Simulation summary

At the AM05 level, a neutral Y-on-Sc antisite (site 2 of 2) in Y2Sc4InN7 (C2/m) (42-atom cell) shows a theoretical maximum gap around the Fermi energy of 0.438 eV and a theoretical occupied-unoccupied gap of 0.438 eV. At the HSE level, a sheet of Sb4STe5 shows a theoretical maximum gap around the Fermi energy of 0.997 eV and a theoretical occupied-unoccupied gap of 0.997 eV. At the GGA-PBEsol level, vanadium-site Mn (Mn_V) in V2CaO5 (Pmmn, No. 59) (1 in 8) (remark: doubtful: the moment doesn't fit the electron count, so bands are partly filled on this k-mesh) shows a theoretical maximum gap around the Fermi energy of 0.289 eV and a theoretical occupied-unoccupied gap of 0.000 eV. According to DSH, Re substituting for Cu in BaCu2O2 (I41/amd) (1 in 12) has a theoretical maximum gap around the Fermi energy of 2.119 eV and a theoretical occupied-unoccupied gap of 2.119 eV. At the HSE level, VMo2CrO6 (R3) (remark: doubtful: the cells may be in different spin or electronic states, so their differences needn't come from the stated change) shows a theoretical maximum gap around the Fermi energy of 0.967 eV, a theoretical occupied-unoccupied gap of 0.967 eV and a maximum atom-resolved spin moment of 2.563 μB. At the DFT-LDA level, a sheet of CuGeO3 (remark: doubtful) shows a theoretical maximum gap around the Fermi energy of 1.172 eV. According to PBEsol+D3, a neutral As monovacancy (V_As) (site 3 of 4) in ordered InP0.5As0.5 (Cm, No. 8) (32-atom cell) has a theoretical maximum gap around the Fermi energy of 0.301 eV and a theoretical occupied-unoccupied gap of 0.000 eV. According to r²SCAN, MgCr2Te4 (I41/amd) has a theoretical maximum gap around the Fermi energy of 0.378 eV and a theoretical occupied-unoccupied gap of 0.378 eV. At the rev-vdW-DF2 level, Ca3Zr3Te3S2O16 (P1) (middle pair) shows a theoretical maximum gap around the Fermi energy of 1.556 eV and a theoretical occupied-unoccupied gap of 1.556 eV. According to MS1, S-site I (I_S) (site 4 of 4) in TaS4 (C2/c, No. 15) (1 in 32) has a theoretical maximum gap around the Fermi energy of 0.768 eV and a theoretical occupied-unoccupied gap of 0.000 eV. At the SCAN+rVV10 level, Pt substituting for W in WO3 (Pm-3m) (25% Pt) shows a theoretical maximum gap around the Fermi energy of 1.562 eV and a theoretical occupied-unoccupied gap of 0.000 eV. As measured, undoped WO3 (phase not stated) has a band gap of 2.6 eV (direct). At the HSE level, Pt-site Li (Li_Pt) in half-Heusler PtTiGe (1 in 8) shows a theoretical maximum gap around the Fermi energy of 0.853 eV, a theoretical occupied-unoccupied gap of 0.000 eV, a total magnetization of the cell of 0.996 μB and a maximum atom-resolved spin moment of 0.119 μB.